PBEsol gives a V_Sc⁰ center in MgZn2-type ScTc₂ (36 atoms/cell) a DOS near E_F (about ±0.4 eV) of 0.913 states/eV per atom. LDA predicts that Pd₂SeS₃ [No. 4] has a DOS near E_F (about ±0.4 eV) of 0.233 states/eV per atom. HSE06 predicts that a V_S⁰ center (next to 3 Hg and 1 Mg) in MgHg₃Zn₂S₆ [No. 8] (36 atoms/cell) has a computed max. energy gap near E_F of 2.292 eV and a computed energy gap between occupied and unoccupied states of 2.292 eV. r²SCAN+D3(BJ) gives an Oᵢ⁰ center in InGaSeTe [No. 156] (36 atoms/cell) a maximum atomic displacement in the host lattice of 0.638 Å. r2SCAN gives LiCu3Cl4 [I-42m] an average electron effective mass of 0.35 m₀. PBEsol predicts that the (110) surface of MnFe4Ni5 [P4/m] (3.9 Å film) has a DOS near E_F (about ±0.2 eV) of 1.157 states/eV per atom, a spin polarization near E_F of -52.35 % and a largest single-site spin moment (m_max) of 3.176 μB. optB88-vdW gives a (112̄0) slab of Nb₂VWC₃ [No. 160] (film thickness 6.1 Å) a DOS near E_F (about ±0.2 eV) of 0.566 states/eV per atom. PBEsol predicts that Mg₆RhBi₂ [No. 189] has a bulk modulus K of 46 GPa. HISS predicts that a V_Sc⁰ center (8-fold site) in Sc₅As₃ [No. 193] (48 atoms/cell) has a DOS near E_F (about ±0.4 eV) of 0.507 states/eV per atom. PBEsol gives Sc substituting for Mo (site 1 of 2) in δ-MoN [P63mc] (1 in 16) a DOS near E_F (about ±0.4 eV) of 0.451 states/eV per atom. PBEsol gives an Y_Zn⁰ center in Y₂FeZnC [No. 123] (supercell size: 30 atoms, reference: pure elements) a defect formation enthalpy ΔH_f of 2.23 eV. PBEsol gives a (001) slab of Ba₂CoN₂ [No. 139] (film thickness 12.7 Å) a work function φ of 1.46 eV. LDA gives the (10-10) surface of Fe7GaAl4 [P-3m1] (7.0 Å film) (remark: doubtful: it includes the strain energy of another functional's geometry) a surface energy per unit area of 2.57 J/m2. MACE-MPA-0 (machine-learned potential) gives Ta2MoMnRu2 [I4mm] a Debye temperature from elastic constants of 302.2 K. r2SCAN gives PdAuSnBi [No. 156] a lattice parameter a of 4.321 Å and a lattice constant c of 5.655 Å. r2SCAN predicts that Zr₃SiC [No. 63] has a formation energy per atom of -0.91 eV/atom. HSE06 gives MnNi₄Si₅Ge [No. 8] a DOS near E_F (about ±0.4 eV) of 0.258 states/eV per atom, a spin polarization near E_F of -14.91 % and a largest single-site spin moment (m_max) of 4.309 μB. optB88-vdW predicts that a Pd_Ta⁰ center in TaNb₆Pd [No. 139] (supercell size: 32 atoms, reference: pure elements) (remark: doubtful: it includes the strain energy of another functional's geometry) has a defect formation enthalpy ΔH_f of -0.58 eV. PET-MAD-S 1.6 (machine-learned potential) gives a (112̄0) slab of MgCd₃STe₃ [No. 156] (film thickness 11.1 Å) a surface energy per unit area of 0.21 J/m2. rVV10 predicts that a nanosheet of ZrSeTe [No. 186] (1 monolayer) has a DOS near E_F (about ±0.2 eV) of 0.274 states/eV per atom. SOGGA predicts that a (111) slab of Ni₂As [No. 225] (film thickness 6.2 Å) has a DOS near E_F (about ±0.2 eV) of 0.701 states/eV per atom. HSE06 gives a (100) slab of HfAg₃ [No. 129] (film thickness 6.4 Å) a DOS near E_F (about ±0.2 eV) of 0.512 states/eV per atom. r²SCAN+D3(BJ)-ATM gives a Ca_Sr⁰ center (site 2 of 2) in Sr₃Ca₄Zn [No. 123] (supercell size: 32 atoms, reference: pure elements) a defect formation enthalpy ΔH_f of -0.03 eV. PBEsol predicts that a Ta_Y center in YSc₄O [No. 63] (1 out of 4) (remark: doubtful: it relaxed to a cell whose proportions differ from the given one's by over 8%) has a DOS near E_F (about ±0.4 eV) of 1.029 states/eV per atom.